First-principles data

[HSE] CdReO4F in C2/m: calculated band gap = 5.31 eV